{"formula": "Ti2FeRhSb2", "sg": "R3m", "xc": "r²SCAN + SOC", "magnetic anisotropy constant [MJ/m³]": -0.23, "magnetic anisotropy energy [meV per magnetic atom]": -0.16}
{"formula": "FePd4In", "sg": "C2/m", "xc": "r²SCAN + SOC", "magnetic anisotropy constant [MJ/m³]": 0.26, "magnetic anisotropy energy [meV per magnetic atom]": 0.15, "magnetic anisotropy field [T]": 1.4, "magnetic hardness parameter": 1.22, "bound on the energy product [kJ/m³]": 43, "spin magnetisation [T]": 0.47}